Simulation summary

Crystal  Space group  System  Functional  Remark  Surface formation energy [J/m^2]
MnCo$_2$Al$_4$  R$\bar{3}$m  (0001) slab  r²SCAN  -  1.9
BaTiSi3O9  P-6c2  (10-12) surface  r²SCAN  may be polar  1.3
MgMo$_3$S$_4$  P$\bar{1}$  (010) slab  r2SCAN+rVV10  -  0.6
VMo$_3$  Fm$\bar{3}$m  (331) slab  r²SCAN  -  3.3
Ag$_2$BiO$_3$  Pnn2  (101) slab  r²SCAN  -  0.6
BaIn$_2$Sb$_4$  Pnma  (001) slab  r2SCAN+rVV10  -  0.5
BaCa2MgSi2O8  P-3  (0001) surface  r2SCAN+rVV10  -  1.3
Bi$_3$TaO$_7$  P$\bar{1}$  ($\bar{1}$22) slab  r2SCAN+rVV10  perhaps lowered by a distortion  0.7
YSb3Te6  R3m  (10-17) surface  r2SCAN+rVV10  -  0.5
Na13Cd2  P-1  (111) surface  r2SCAN+rVV10  -  0.3
Ba$_3$In$_2$P$_4$  C2/c  (201) slab  r2SCAN+rVV10  -  0.7
TlSbF$_6$  R$\bar{3}$  (3$\bar{2}$$\bar{1}$2) slab  r2SCAN+rVV10  -  0.3
Na$_3$Zn$_2$SbO$_6$  C2/m  (010) slab  r²SCAN  -  0.9
HfTi$_5$C$_3$  C2/m  (111) slab  r²SCAN  -  2.5
Sc6VO12  R-3  (10-11) surface  r²SCAN  -  1.0
Li$_2$Ni$_{12}$Si$_7$  P$\bar{6}$  (10$\bar{1}$1) slab, non-spin-polarized  r²SCAN  -  1.8
Ruddlesden-Popper Sr$_2$TiO$_4$  I4/mmm  (001) slab  r2SCAN+rVV10  -  0.9
Sc$_5$SiTe$_5$  C2/m  (010) slab  r²SCAN  -  0.4
ZnCo2O4  Fd-3m  (311) surface, no spin  r²SCAN  -  2.3
Sr4Cu2O7  P21/c  (100) surface  r2SCAN+rVV10  -  0.8
Dy$_2$MgTiO$_6$  P2$_1$/c  (010) slab  GGA-PBEsol  -  1.4
TiNbAlC  P63mc  (20-21) surface  r²SCAN  -  2.3
Ca$_3$WO$_6$  R$\bar{3}$  (11$\bar{2}$0) slab, a different cut  r2SCAN+rVV10  may be polar  1.9
GeSiSe3  P21/c  (210) surface  r2SCAN+D4  perhaps lowered by a distortion  0.2